1. ZrCl₄ on an aminated monoclinic HfO₂(001) slab with 3.8 bridging NH₂ and 3.8 bridging OH per nm², coverage 0.95 per nm², intact: r2SCAN+rVV10 (remark: the surface is metastable, as it has a lower form) d_min(Cl_ads-Hf_surf) 2.89 Å, d_min(Zr_ads-N_surf) 2.67 Å, d_min(Zr_ads-O_surf) 2.06 Å, shortest H-bond distance r(H···Cl), surface N-H donor 2.32 Å, largest change in Zr–Cl bond distance upon adsorption 0.180 Å